Simulation summary

[r2SCAN+U, at the ground state's structure] Sr₂BaSiO₅ [I4/mcm]: estimated energy separation from the Ce³⁺ 5d state to the conduction band minimum = 1.75 eV
[r2SCAN+U, at the ground state's structure] CaAl2SiO6 [P21/c]: estimated energy separation from the Ce³⁺ 5d state to the conduction band minimum = 1.09 eV
[PBEsol, at the ground state's structure] Gd₃KS₄F₂ [P3̄m1]: estimated energy separation from the Ce³⁺ 5d state to the conduction band minimum = 0.30 eV
[PBEsol, at the ground state's structure] ScGdRb₂O₄ [P3̄1m], site: Gd1: estimated energy separation from the Ce³⁺ 5d state to the conduction band minimum = 0.43 eV